First-principles data

compound	symmetry	case	functional	remark	result
MgPd14In	P4/mmm, #123	V_Pd^{0} center (site 4 of 5), cell size N_atoms = 32	r2SCAN+SOC	-	average DOS within approximately ±0.4 eV of the Fermi level 1.075 states/eV per atom
Sc5ZrAu4	P4/mmm, #123	Ag_Au center (site 2 of 2), 1/16 substitution	r2SCAN+D3(BJ)	-	average DOS within approximately ±0.4 eV of the Fermi level 0.831 states/eV per atom
La2CrFeB8	Amm2, #38	-	r²SCAN	-	mean atomic volume 10.8 Å^3/atom
Ag3Al5	P4mm, #99	Pb_Al center (site 5 of 5), 1/20 substitution	SOGGA	-	average DOS within approximately ±0.4 eV of the Fermi level 0.332 states/eV per atom
RbAgI2 (100) surface	I-4m2, #119	t_film = 9.0 Å	r²SCAN	-	ionisation energy 5.52 eV
Si7CGe6	R3, #146	Ga_Si center (site 2 of 3), 1/14 substitution	SevenNet-l3i5 (machine-learned potential)	-	substitution energy E_sub -0.05 eV
TiMo3Se8	Pmm2, #25	V_Se^{0} center (site 3 of 4), vs. pure elements, 48 atoms/cell	SevenNet-0 (machine-learned potential)	doubtful: it includes the strain energy of another functional's geometry	E_f 2.33 eV
Ag2Cu5Al5	P3m1, #156	Cu_Al^{0} center (site 5 of 5), cell size N_atoms = 48	HSE	-	average DOS within approximately ±0.4 eV of the Fermi level 0.252 states/eV per atom
Cs2BaSn2S4	C2/m	neutral S vacancy (6-fold site), 27-atom cell	r²SCAN	-	displacement d_max of the most displaced host atom 0.739 Å
NiAlNO (101) surface	P4/nmm, #129	t_film = 15.6 Å	GAM	-	calculated band gap 0.00 eV
RuTlF6	R-3, #148	Ir_Ru center, 1/4 substitution	HSE	-	calculated E_LUMO − E_HOMO 1.792 eV; total spin moment per cell 11 Bohr magnetons; largest local spin magnetic moment μ_spin 1.903 Bohr magnetons
SeO2	Pmc2_1, #26	-	LAK	-	optical transition energy (median) 7.781 eV